RPBE//rev-vdW-DF2 run on CCHCHCHCHC + O → CCHCHCCHC + OH reaction with all species adsorbed on Ru(10-11) finished: reaction barrier referenced to the separately adsorbed reactants = 1.44 eV
BEEF-vdW on rev-vdW-DF2 geometries run on bare anatase TiO2(101), ordered monolayer of the sulfonic acid C6H6O3S (R-SO3H → RSO3* + H*, R = phenyl, H* on a surface anion), 3.45 molecules per nm², 2 per cell (remark: this kind of calculation missed its lab check; such changes were mostly too negative) finished: work function shift ΔΦ on coating (vacuum-level step, excluding band bending) = -1.06 eV
r²SCAN+rVV10 run on clean (110) surface of Mo, reaction NH2* → NH* + H* (ligand's decomposition on a metal; following NH3 → NH2* + H), 1.12 nm² slab cell finished: ZPE correction to the barrier = -0.20 eV, change in zero-point energy on reaction = -0.15 eV
r²SCAN run on cubic Cu (Fm-3m, cubic), interstitial helium at an intrinsic stacking fault on the (111) plane finished: helium Bader net charge at the most energetically favourable site within the fault = -0.11 e, distance between helium and its closest atom at the energetically most favorable site in the fault = 1.779 Å, QTAIM charge of He at a site remote from the fault = -0.11 e, shortest bond length of He in the bulk-like region away from the fault = 1.813 Å, relaxation volume at a bulk-like site far from the fault plane = 10.8 Å^3
LDA run on wurtzite AlN with Sr on 12.5% of the cation sites and Ge on 12.5% of the cation sites, stress-free, one quasi-random Al36Sr6Ge6N48 cell finished: longitudinal wave velocity along the c axis at constant electric displacement = 8.98 km/s
DD-PBE0 on HSE06 geometries run on β-Si3N4 (P63/m), Si on N's site next to interstitial H, charge +1, spin 1/2, on the N site with 3 Si at a mean 1.74 Å, about Cs symmetry, nucleus: Si with 4 N at 1.68 to 1.97 Å and 1 Si at 2.36 Å, 2.36 Å from the atom with the most spin (remark: this charge is never the stable one; the isotropic part lacks core polarization) finished: Fermi-contact hyperfine coupling a for silicon-29 = 8.62 MHz, ²⁹Si anisotropic hyperfine parameter b (with A∥ = a + 2b) = -13.9 MHz
HSE06 run on cubic BAs, C_i center (remark: a lower state may be missing; this method missed its lab check) finished: most positive stable charge state = 1 e, lowest stable charge state q = -1 e
B3LYP-D4/C-PCM with 12 explicit outer waters run on aqueous [Sb(OH)3], trigonal pyramidal, singlet finished: average Sb–OH bond length = 2.014 Å, average number of H-bonds donated to outer-shell waters = 3, average number of hydrogen bonds accepted from outer-sphere water molecules = 4
transition-state theory on RPBE//r²SCAN+rVV10 run on Cl-covered Ge(001)-2×1, reaction GeH2(g) + Cl* → GeH2Cl* (insertion in a surface bond) at a surface Ge atom, 2.56 nm² slab cell (remark: not checked against measurements; a barrierless path may exist; a lower path may exist) finished: log10 of the number of barrier crossings per second per free site from the gas at 1 Torr, 300 °C = -0.5, log10 of the number of barrier crossings per second per free site from the gas at 1 Torr, 400 °C = -0.1, log10 of the number of barrier crossings per second per free site from the gas at 1 Torr, 500 °C = 0.1
r²SCAN run on N_O in amorphous In-Ga-Zn-O (In:Ga:Zn = 3:1:2), O site with Ga–O = 1.80 Å and In–O = 2.07, 2.24 Å before defect formation (remark: a learned potential made the glass; not checked against measurements, and a related check on crystals missed; a single hole may be bound too weakly; one site in one model) finished: effective U of the defect = -0.11 eV
ωB97X-D3(BJ) run on gas-phase abstraction from Ni(dmap)2 by atomic H to form Ni(CH3N(CH3)CH2C(CH3)O)(dmap) and H2, dmap: 1-dimethylamino-2-propoxide finished: Hirshfeld charge of Ni in the first product = -0.02 e, length of the new H-H bond in the second product = 0.76 Å, Mayer BO (new H-H bond, product 2) = 1.00
HSE06 + Boltzmann transport with a constant mean free path run on cubic LiPdAl2 (Fm-3m, cubic), r²SCAN geometry (remark: not checked against measurements) finished: transverse orbital magnetoresistance Δρ/ρ at Bλ = 100 T nm (averaged over three axes) = 0.82 %, transverse orbital magnetoresistance Δρ/ρ at Bλ = 1000 T nm (averaged over three axes) = 19 %, orbital Δρ∥/ρ0 averaged over three axes at Bℓ = 100 T·nm = 0.34 %, orbital Δρ∥/ρ0 averaged over three axes at Bℓ = 1000 T·nm = 14 %
r²SCAN+rVV10//rev-vdW-DF2 run on Ti(C6H6)2 adsorbed on the Si-terminated C54 TiSi2(111) surface (remark: the same calculation in rev-vdW-DF2 missed its lab check) finished: binding energy to the surface (negative if bound) = -1.16 eV, formation energy (reference species: Ti(s), CH4(g), H2(g)) = 13.15 eV
HSE06 on r²SCAN+rVV10 geometries run on Mg-doped m-Hf0.5Zr0.5O2 (P21/c), 3.12 cat% Mg, with 1.56% compensating O vacancies, in-plane lattice fixed to the polar phase's (111) plane at 0% biaxial strain, most stable orientation of this phase, one Zr16Hf15MgO63 special quasirandom structure (remark: not checked against measurements; the monoclinic phase is strongly distorted) finished: calculated E_gap (counting any defect levels) = 5.49 eV
rev-vdW-DF2//r²SCAN+rVV10 run on Cl-terminated Si(100)-(2×1), one Cl per dimer atom, etch step (*Si)SiCl3 + Cl(g) → *Si• + SiCl4(g) (Cl• breaking the last Si-Si back bond; once the site has reacted with 2 Cl2), lateral cell area of 1.18 nm² (remark: not checked against measurements; includes the strain of a crowded layer; its electronic state is in doubt) finished: energy change on desorption of the gaseous product = 0.30 eV
ωB97M-V//ωB97X-D3(BJ) run on the gas-phase dissociation ZnH(SiH3)⁻ → ZnH⁻ + SiH3 (remark: not checked against measurements) finished: dissociation energy at 0 K = 2.19 eV